{"compound": "cristobalite-type BPO₄", "space_group": "I-4", "method": "r2SCAN", "hole mass (in the ab plane) [m_e]": 4.4, "hole mass (along c) [m_e]": 3.8}
{"compound": "CsKMnBr₄", "space_group": "P2₁/m", "method": "r2SCAN+U+rVV10", "hole mass (along b) [m_e]": 0.50, "hole mass (along a) [m_e]": 30}
{"compound": "Sr₃LuCrO₆", "space_group": "R-3c", "method": "r2SCAN+U", "hole mass (in the ab plane) [m_e]": 14, "hole mass (along c) [m_e]": 9.0}
{"compound": "Mg₁₄NiCrO₁₆", "space_group": "Pmmm", "method": "r2SCAN+U", "hole mass (along c) [m_e]": 0.39, "hole mass (along a) [m_e]": 3.8}
{"compound": "CaFeF₅", "space_group": "C2/c", "method": "r2SCAN+U", "hole mass (normal to the bc plane) [m_e]": 1.2, "hole mass (along b) [m_e]": 41}
{"compound": "CaBiTaO₆", "space_group": "P-31c", "method": "r2SCAN", "hole mass (in the ab plane) [m_e]": 7.4, "hole mass (along c) [m_e]": 3.1}
{"compound": "Na₂BaH₄", "space_group": "Cmcm", "method": "r2SCAN+rVV10", "hole mass (along a) [m_e]": 1.4, "hole mass (along b) [m_e]": 1.7, "hole mass (along c) [m_e]": 11}
{"compound": "Ti₂O₃F", "space_group": "Pnnm", "method": "r2SCAN+U", "hole mass (along c) [m_e]": 0.60, "hole mass (along b) [m_e]": 21, "hole mass (along a) [m_e]": 43}
{"compound": "PuF₅", "space_group": "I4/m", "method": "r2SCAN+rVV10", "hole mass (in the ab plane) [m_e]": 38}
{"compound": "Ag3BiS3", "space_group": "R3c", "method": "r2SCAN", "hole mass (in the ab plane) [m_e]": 0.43, "hole mass (along c) [m_e]": 0.85}
{"compound": "AgV₂F₁₁", "space_group": "I4/mcm", "method": "r2SCAN", "hole mass (in the ab plane) [m_e]": 19, "hole mass (along c) [m_e]": 12}
{"compound": "C₁₈H₁₄N₄O₂S", "space_group": "P-1", "method": "r2SCAN+rVV10", "hole mass (at 12° from [110]) [m_e]": 2.4, "hole mass (at 15° from [1−10]) [m_e]": 17, "hole mass (at 3° from the normal to the ab plane) [m_e]": 26}
{"compound": "RbAg₂Cl₃", "space_group": "Immm", "method": "r2SCAN+rVV10", "hole mass (along b) [m_e]": 0.43, "hole mass (along a) [m_e]": 5.8, "hole mass (along c) [m_e]": 32}
{"compound": "C₈H₇NdO₉", "space_group": "P-1", "method": "r2SCAN+rVV10", "hole mass (at 6° from the normal to the bc plane) [m_e]": 1.4, "hole mass (at 6° from b) [m_e]": 6.2, "hole mass (at 3° from the normal to the ab plane) [m_e]": 50}
{"compound": "Fr₂RbNiF₆", "space_group": "I4/mmm", "method": "r2SCAN+U", "hole mass (in the ab plane) [m_e]": 27, "hole mass (along c) [m_e]": 1.3}
{"compound": "AgMn(IO3)4", "space_group": "P-1", "method": "r2SCAN+rVV10", "hole mass (at 37° from c) [m_e]": 19}